Simulation summary

tetragonal Sc2MoSi5 (scandium molybdenum silicide) (space group I4mm, #107)
functional: DFT-LDA
density of states within about 0.2 eV of the Fermi level: 0.553 states/eV per atom

hexagonal YTi2Al6 intermetallic (space group P6/mmm, #191), same cell size and shape as YSc2Al6
functional: DFT (PBEsol)
density of states within about 0.2 eV of the Fermi level: 0.533 states/eV per atom